Compound & Space group & System & Theory & Remark & Result & measured \\
\hline
Ga$_3$AlP$_4$ & Cm & - & MACE-MPA-0 (machine-learned potential) & - & softest optical mode frequency at q = 0 (negative if unstable) 77.99 cm^-1 & - \\
Ru2Pt & I4/mmm & - & SOGGA & - & ΔH$_f$ -0.01 eV per atom & - \\
In4BAs2PSb2 & Cm & -0.8% biaxial strain in the (001) plane & DFT (PBEsol) & without LO-TO splitting & top zone-centre optical mode 577 cm^-1 & - \\
Ti$_2$MoAlN$_2$ & Imm2 & at a pressure of 4 GPa & DFT (PBEsol) & without LO-TO splitting & top zone-centre optical mode 690 cm^-1 & - \\
Hf$_2$GaC & R$\bar{3}$m & uniaxial strain ε = +1.5% along [11$\bar{2}$0] & DFT (PBEsol) & - & near-Fermi-level density of states (DOS, window half-width ≈ 0.2 eV) 0.284 states/eV per atom; Fermi velocity averaged over the Fermi surface 6.262 10⁵ m/s; total energy per atom referenced to zero strain 2.745 meV per atom; applied uniaxial stress (σ > 0 for tension) 3.731 GPa & - \\
MgCu$_2$SiS$_4$ & Pmn2$_1$ & - & DFT-LDA & - & theoretical band gap 1.67 eV & band gap = 3.2 eV (orthorhombic) \\
Cs$_3$K$_2$AuSb$_2$ & R$\bar{3}$m & - & DFT (PBEsol) & without LO-TO splitting & top zone-centre optical mode 164 cm^-1 & - \\
Mg$_2$NaInSe$_4$ & Cm & - & PET-MAD-S 1.6 (machine-learned potential) & - & incompressibility 36 GPa & - \\
AuCdAlTe$_3$ & Cm & - & DFT (PBEsol) & - & softest optical mode frequency at q = 0 (negative if unstable) 23.10 cm^-1 & - \\
LaCO$_3$F & P$\bar{6}$2m & shear strain of +1.2% between the [0001] and [11$\bar{2}$0] directions & r²SCAN+D4 & - & mean electronic dielectric constant ε$_∞$ 3.103; n$_{avg}$ (long-wavelength limit, mean over directions) 1.762 & - \\
Zn3Si & Cmmm & - & BEEF-vdW & without LO-TO splitting & top zone-centre optical mode 206 cm^-1 & - \\
Rb$_3$AuI$_2$ & I4/mmm & - & DFT (PBEsol) & - & direction-averaged hole mass m$_h$ (harmonic mean) 1.818 m0; G$_{VRH}$ 5.18 GPa; Hill Young's modulus E$_H$ 13.43 GPa; C11 17.71 GPa; C12 12.50 GPa & - \\